With PBEsol, we obtain for a (110) film of MgRuGa (about 14 Å thick, with Sn for the outermost Ga) a mean density of states in a window of roughly ±0.2 eV centred on E_F of 0.768 states/eV per atom.
With LDA, we obtain for the (001) surface of Pu2Pt (Pnma) (9.2 Å film) a mean density of states in a window of roughly ±0.2 eV centred on E_F of 4.226 states/eV per atom, a spin polarization P close to the Fermi level of 86.36 % and a highest spin magnetic moment among all atomic sites of 5.054 Bohr magnetons.
Calculations on the (100) SrLa2Sn2 surface (P4/mbm) (t_film = 13.5 Å) with PBEsol yield a mean density of states in a window of roughly ±0.2 eV centred on E_F of 0.878 states/eV per atom.
Calculations on a sheet of OsOCl2 (Immm) (3 layers) with HSE06+D3(BJ) yield a mean density of states in a window of roughly ±0.2 eV centred on E_F of 0.175 states/eV per atom.
Calculations on the (001) surface of CaCo4Sn6 (I-42m) (13.9 Å film) with BLYP yield a mean density of states in a window of roughly ±0.2 eV centred on E_F of 0.585 states/eV per atom.
Calculations on Fe5Co2 (R-3m) with PBEsol yield a mean density of states in a window of roughly ±0.2 eV centred on E_F of 0.552 states/eV per atom, a spin polarization P close to the Fermi level of -15.51 % and a highest spin magnetic moment among all atomic sites of 2.637 Bohr magnetons.
With PBEsol, we obtain for the (100) Ni2CuAl surface (I4/mmm) (t_film = 5.6 Å) a mean density of states in a window of roughly ±0.2 eV centred on E_F of 0.455 states/eV per atom.
Calculations on Co4Pt5Ni (P4/mmm) with PBEsol yield a mean density of states in a window of roughly ±0.2 eV centred on E_F of 1.102 states/eV per atom, a spin polarization P close to the Fermi level of -56.00 %, an isotropic shear modulus μ (Hill approximation) of 124.6 GPa, a Young's modulus E in the Hill approximation of 321.1 GPa, an elastic stiffness constant C11 of 468.3 GPa and an elastic stiffness constant C12 of 119.3 GPa.
Calculations on the (11-20) anti-CdCl2-type Y2C surface (t_film = 10.7 Å) with LDA yield a mean density of states in a window of roughly ±0.2 eV centred on E_F of 0.805 states/eV per atom.
Calculations on the (100) YScTe surface (P4/nmm) (t_film = 6.3 Å) with HSE06 yield a mean density of states in a window of roughly ±0.2 eV centred on E_F of 0.842 states/eV per atom.
With LDA, we obtain for the (0001) Mg3YZn3 surface (P63/m) (t_film = 11.4 Å) a mean density of states in a window of roughly ±0.2 eV centred on E_F of 0.594 states/eV per atom.
Calculations on the (101) surface of CsCo2S2 (I4/mmm) (10.7 Å film) with r2SCAN yield a mean density of states in a window of roughly ±0.2 eV centred on E_F of 0.249 states/eV per atom, a spin polarization P close to the Fermi level of -66.49 % and a highest spin magnetic moment among all atomic sites of 2.213 Bohr magnetons.